## La$_{2}$ScTaO$_{7}$ (space group Cmmm), fixed La$_{2}$LuTaO$_{7}$ cell
PBE results
remark: doubtful
electron effective mass m*: 2.01 m_0

## C$_{3}$Si$_{2}$ (space group R3m)
r2SCAN results
electron effective mass m*: 0.41 m_0

## Cu$_{2}$InAlO$_{4}$ (space group P$\bar{3}$m1)
revPBE results
electron effective mass m*: 0.53 m_0

## W$_{3}$MoSSe$_{7}$ (space group P3m1), -1% (0001) biaxial strain
optB88-vdW results
electron effective mass m*: 0.51 m_0

## LaSnAlTiO6 (space group F-43m), +2% uniaxial strain along [111], other dimensions held
PBE results
electron effective mass m*: 1.55 m_0

## LiAg7O4 (space group R-3m)
mBJ results
electron effective mass m*: 0.83 m_0

## GeSi$_{2}$O$_{6}$ (space group C2), -4.5% (001) biaxial strain
vdW-DF2 results
electron effective mass m*: 0.55 m_0

## AlB2N3 (space group Cmc21), at 4 GPa
optB88-vdW results
electron effective mass m*: 0.90 m_0